First-principles data

Within DFT (r2SCAN), tetragonal FePt₄Ag (P4/mmm) is found to have a mean atoms-in-molecules (AIM) charge on Fe of 0.86 e, a mean atoms-in-molecules (AIM) charge on Pt of -0.28 e and a mean atoms-in-molecules (AIM) charge on Ag of 0.25 e.
hexagonal ordered Y₂Sn₀.₅Ge₀.₅N (P6̄m2) was studied in DFT (r2SCAN), where its mean atoms-in-molecules (AIM) charge on Y equals 1.69 e, its mean atoms-in-molecules (AIM) charge on Sn equals -1.25 e, its mean atoms-in-molecules (AIM) charge on Ge equals -1.42 e and its mean atoms-in-molecules (AIM) charge on N equals -2.04 e.